Compound, Space group, System, Functional, Remark, Result
YGa3O6, R3, "-3% biaxial strain in the (0001) plane, other dimensions held", DFT (PBE), -, theoretical smallest valence-to-conduction band gap at the same k-point 3.404 eV
HfTiVN3, P-3m1, -, PET-OMAD-S (machine-learned potential), without LO-TO splitting, highest Γ-point phonon frequency 615 cm^-1
beta-Sn₃N₄, -, -, PET-MAD-S 1.6 (machine-learned potential), -, lowest optical-branch frequency at the BZ center (negative for an imaginary mode) 45.28 cm^-1
B2 CoAl, No. 221, cell parameters taken from CoGa, DFT (PBE), -, net magnetic moment μ 0.00 μB per atom
CoCl₂, -, "free-standing 2D crystal, uniaxial strain of +1% in the sheet plane, transverse to the shortest primitive vector", r2SCAN meta-GGA, -, ionization potential 6.99 eV
rhombohedral CsTl₂VF₆, No. 148, -, PBE+U, -, maximum local spin moment 1.890 Bohr magnetons
trigonal ZrHfMo₄N₆, No. 164, -, DFT (PBE), -, mean atomic volume 10.8 Å³/atom
monoclinic Li₅HfP₃, No. 15, -, PET-OMat-S (machine-learned potential), -, lowest optical-branch frequency at the BZ center (negative for an imaginary mode) 88.20 cm^-1